When ordered In0.5Al0.5SbO4 (C2/c, #15) (ion: Mn4+) is calculated with r2SCAN+U, scaled to measurement, the energy of Mn⁴⁺'s ²E line from r2SCAN+U is 1.79 eV.